Formula  Symmetry  Theory  Remark  Theoretical lowest unoccupied minus highest occupied band energy on the Brillouin-zone sampling grid (can exceed the band gap, 0 if smaller than 0.1 eV) [eV]
GdDy2NbO7  Cmcm  PBE+U  4f levels left out  2.63
Fe3NiO6  Pc  PBE+U  -  0.13
LiPt2CrO4  P4/nmm  r²SCAN  -  0.00
Ca2Mg2MnO5  R-3m  PBE+U  -  3.03
Mo11Fe2Ni13  R-3m  GGA-PBE  -  0.00
GdAuIn4  Cmcm  PBE+U  -  0.00
Cs2RbFe2F9  P6_3/mmc  PBE+U  -  3.99
Ba2VOF6  Cc  PBE+U  -  2.13